PET-MAD-S 1.6 (machine-learned potential) predicts that Ag2 Cu1 Sn1 (P2_1/m, monoclinic) has a volume of 17.3 Å³ per atom.